Compound & Symmetry & Case & Method & Remark & Effective mass of electrons [m0] & expt. \\
\hline
TiSnS$_4$ & P3m1, trigonal & - & GLLB-SC & - & 0.79 & - \\
ZnSO$_4$ & F$\bar{4}$3m, cubic & - & DFT-PBE & - & 0.50 & - \\
MoSeTe & - & sheet & rSCAN & - & 0.57 & - \\
K$_4$InTaCl$_{12}$ & R$\bar{3}$m, rhombohedral & -3% biaxial strain in the (0001) plane & DFT-PBEsol & doubtful & 1.47 & - \\
Sc$_2$Ge$_2$Te$_5$ & P$\bar{3}$m1, trigonal & -0.5% biaxial strain in the (11-20) plane & DFT (LDA) & doubtful & 0.42 & - \\
Sr$_3$Si$_2$As$_4$ & C2/c, monoclinic & - & PBEsol+D3 & - & 0.39 & - \\
MgCdZnO$_3$ & Cm, monoclinic & +1.5% biaxial strain in the (001) plane, other dimensions held & DFT-r2SCAN & - & 0.22 & - \\
ZnSiO$_3$ & Cm, monoclinic & +2% uniaxial strain along [001], other dimensions held & PBE+D3 & - & 0.31 & - \\
PtZrTiS$_6$ & - & ultrathin sheet, +3% biaxial strain in its plane & DFT-r2SCAN & - & 1.04 & - \\
In$_2$GaYN$_4$ & Pm, monoclinic & - & optB88-vdW & - & 0.11 & - \\
W$_4$S$_5$Te$_3$ & Pm, monoclinic & - & r²SCAN+rVV10 & doubtful & 0.77 & - \\
3C-GaP & - & - & TASK & - & 0.30 & electron mass 0.35 m_e (zincblende) \\